{"formula": "amorphous Ga-Zn oxide (Ga:Zn = 5:1)", "case": "O atom (bonded to 3 Ga at 1.84 to 1.89 Å), defect-free, quenched sample 5", "xc": "LAK on r2SCAN geometries", "remark": "such values missed their lab check; a learned potential made the glass", "quadrupole coupling C_Q of ¹⁷O [MHz]": 4.55}
{"formula": "amorphous In-Ga-Zn oxide (In:Ga:Zn = 2:1:1)", "case": "O atom (bonded to 2 In and 2 Ga; 3.99 Å from the defect) at an O vacancy with one H 2.9 Å away (charge -1; as H on metal; the missing O was bonded to 2 In, 1 Ga and 1 Zn; the metals nearest to the vacant site are Ga at 1.6 Å, In at 1.9 Å, Zn at 2.3 Å, In at 2.3 Å and Zn at 3.0 Å)", "xc": "r²SCAN", "remark": "such values missed their lab check; a learned potential made the glass; it may ionize in a larger cell; metals trap two of the electrons, and in HSE06 such forms are almost never as stable as charge +1", "quadrupole coupling C_Q of ¹⁷O [MHz]": -2.99, "field-gradient asymmetry η": 0.38}
{"formula": "a-Ga-Zn-O (cation ratio Ga:Zn = 1:2)", "case": "O atom (bonded to 1 Ga and 3 Zn; 3.79 Å from the defect) at an O vacancy holding two H (charge 0; as two H on metals; the missing O was bonded to 1 Ga and 3 Zn; nearest metals Zn at 2.0 Å, Ga at 2.2 Å, Zn at 2.3 Å, Zn at 2.3 Å and Ga at 3.3 Å)", "xc": "HSE06 on r2SCAN geometries", "remark": "such values missed their lab check; a learned potential made the glass", "quadrupole coupling C_Q of ¹⁷O [MHz]": -2.74}
{"formula": "a-In–Ga–Zn–O with cation ratio In:Ga:Zn = 3:1:1", "case": "O atom (bonded to 3 In and 1 Zn; 2.44 Å from the defect) at interstitial H (charge +1; as a hydroxyl; nearest metals In at 2.4 Å, Zn at 2.5 Å, Zn at 2.6 Å, In at 2.6 Å and In at 2.6 Å)", "xc": "HSE06 on r2SCAN geometries", "remark": "such values missed their lab check; a learned potential made the glass; the sign means little, as η is near 1", "quadrupole coupling C_Q of ¹⁷O [MHz]": -1.43}
{"formula": "amorphous-phase Ga2O3", "case": "O atom (bonded to 3 Ga; 2.70 Å from the defect) at an O vacancy with one H 2.9 Å away (charge -1; as H on metal; the missing O was bonded to 3 Ga; the metals nearest to the vacant site are Ga at 1.3 Å, Ga at 1.6 Å, Ga at 2.6 Å, Ga at 3.5 Å and Ga at 3.5 Å)", "xc": "HSE06 on r2SCAN geometries", "remark": "such values missed their lab check; a learned potential made the glass; metals trap two of the electrons", "quadrupole coupling C_Q of ¹⁷O [MHz]": 5.25}
{"formula": "a-In–Ga–Zn–O with cation ratio In:Ga:Zn = 4:1:1", "case": "O atom (bonded to 2 In and 1 Ga; 2.61 Å from the defect) at an O vacancy holding two H (charge 0; as two H on metals; the missing O was bonded to 4 In; nearest metals In at 2.1 Å, In at 2.2 Å, In at 2.3 Å, In at 2.4 Å and Ga at 3.2 Å)", "xc": "r²SCAN", "remark": "such values missed their lab check; a learned potential made the glass", "quadrupole coupling C_Q of ¹⁷O [MHz]": 5.70, "field-gradient asymmetry η": 0.38}
{"formula": "a-In–Ga–Zn–O with cation ratio In:Ga:Zn = 3:1:2", "case": "O atom (bonded to 2 In and 2 Zn; 3.47 Å from the defect) at an O vacancy with one H 2.1 Å away (charge -1; as H on metal; the missing O was bonded to 3 In; the metals nearest to the vacant site are In at 1.8 Å, In at 2.1 Å, In at 2.5 Å, In at 3.7 Å and In at 3.7 Å)", "xc": "HSE06 on r2SCAN geometries", "remark": "such values missed their lab check; a learned potential made the glass; the structure isn't a minimum in HSE06; it may ionize in a larger cell; metals trap two of the electrons, and in HSE06 such forms are almost never as stable as charge +1", "quadrupole coupling C_Q of ¹⁷O [MHz]": -1.73}
{"formula": "a-In-Ga-O (cation ratio In:Ga = 3:1)", "case": "O atom (neighbours In at 2.17 Å (which has 5 O), In at 2.19 Å (5 O), In at 2.26 Å (4 O), In at 2.32 Å (5 O); 2.41 Å from the defect) at an O vacancy (charge 0; the missing O was bonded to 3 In; nearest metals In at 1.6 Å, In at 1.8 Å, In at 2.3 Å, Ga at 3.6 Å and In at 3.8 Å)", "xc": "r²SCAN", "remark": "such values missed their lab check; a learned potential made the glass", "quadrupole coupling C_Q of ¹⁷O [MHz]": -3.60, "field-gradient asymmetry η": 0.32}
{"formula": "amorphous Ga-Zn oxide (Ga:Zn = 1:1)", "case": "O atom (bonded to 1 Ga and 2 Zn; 3.08 Å from the defect) at interstitial H (charge -1; as a hydroxyl; nearest metals Zn at 2.4 Å, Zn at 2.5 Å, Ga at 2.6 Å, Zn at 2.7 Å and Ga at 2.9 Å)", "xc": "LAK on r2SCAN geometries", "remark": "such values missed their lab check; a learned potential made the glass; metals trap two of the electrons", "quadrupole coupling C_Q of ¹⁷O [MHz]": 3.74}
{"formula": "amorphous-phase InGaZnO4", "case": "O atom (bonded to 1 Ga and 2 Zn; to 1 In, 1 Ga and 2 Zn without the defect; 2.77 Å from the defect) at interstitial H (charge +1; as a hydroxyl; nearest metals Ga at 2.5 Å, Ga at 2.5 Å, In at 2.8 Å, In at 2.8 Å and Ga at 3.2 Å)", "xc": "HSE06 on r2SCAN geometries", "remark": "such values missed their lab check; a learned potential made the glass; includes a lasting rearrangement of the glass", "quadrupole coupling C_Q of ¹⁷O [MHz]": -3.87}
{"formula": "amorphous In-Ga-Zn oxide (In:Ga:Zn = 10:1:1)", "case": "O atom (bonded to 4 In; 3.59 Å from the defect) at an O vacancy (charge +2; the missing O was bonded to 4 In; nearest metals In at 2.1 Å, In at 2.2 Å, In at 2.5 Å, In at 2.6 Å and Zn at 3.4 Å)", "xc": "r²SCAN", "remark": "such values missed their lab check; a learned potential made the glass", "quadrupole coupling C_Q of ¹⁷O [MHz]": 2.47, "field-gradient asymmetry η": 0.29}
{"formula": "a-In-Zn-O (cation ratio In:Zn = 5:1)", "case": "O atom (bonded to 3 In; to 4 In without the defect; 2.95 Å from the defect) at an O vacancy holding one H (charge +1; as H on metal; the missing O was bonded to 1 In and 2 Zn; nearest metals Zn at 1.8 Å, Zn at 1.9 Å, In at 2.0 Å, In at 3.2 Å and In at 3.7 Å)", "xc": "HSE06 on r2SCAN geometries", "remark": "such values missed their lab check; a learned potential made the glass; the sign means little, as η is near 1", "quadrupole coupling C_Q of ¹⁷O [MHz]": 3.72}